Simulation summary

HISS predicts that V6MnCo (space group Cmmm) has a density of states within about 0.4 eV of the Fermi level of 0.656 states/eV per atom.

PET-OMat-S (machine-learned potential) predicts that LaInS2 (space group R-3m) (+1.5% biaxial strain in the (0001) plane) has an energy relative to the unstrained cell of 2.769 meV/atom and a mean in-plane stress, positive in tension of 1.013 GPa.

r2SCAN meta-GGA gives CoCrRhSe4 (space group Cm) (with the lattice vectors of CoTiRhSe4) a magnetic moment of 0.57 μB per atom.

DFT (PBEsol) gives O2Si (space group P6_222) (uniaxial [0001] strain of +2.4%, laterally clamped) a computed band gap of 5.39 eV. In experiments on unstrained O2Si (phase not stated), the band gap is 9.0 eV (indirect).

mTASK predicts that FSSm (space group P4/nmm) (pressurized to 16 GPa) has a magnetic moment of 1.67 μB per atom.

r2SCAN meta-GGA gives ordered Sn0.125Si0.875 (space group P-4m2) (with the lattice vectors of GeSi7) a mean distance to the nearest neighbour of 2.345 Å and a mean distance from the Sn site to its 4 nearest neighbours of 2.494 Å.

HSE06 hybrid DFT gives Sc2SeTe2 (space group R-3m) (biaxial ε∥ = +0.8%, (0001) plane) a computed band gap of 0.95 eV.

DFT (PBEsol) predicts that Ba2O9SnZr3 (space group P4/mmm) (remark: doubtful) has a hole mass (harmonic mean over directions) of 1.680 m_e.

DFT (PBEsol) gives Re2U (space group Fd-3m) a density of 19.13 g/cm³, a mean distance to the nearest neighbour of 2.809 Å, a lattice constant a of 7.512 Å and a mean distance from the Re site to its 6 nearest neighbours of 2.656 Å.

rMS-RPBEl gives ordered RbTe0.75Se0.25 (space group Pm) (biaxial ε∥ = +3%, (001) plane) an electron effective mass of 0.89 electron masses.

DFT (PBEsol) predicts that Au2Ta (space group Cmmm) has a volume of 17.2 Å³ per atom.

MS-PBEl gives Al2PtTi (space group P4/mmm) (with the lattice vectors of TiNiAl2) a density of states within about 0.2 eV of the Fermi level of 0.319 states/eV per atom and a mean Fermi velocity of 4.691 10⁵ m/s.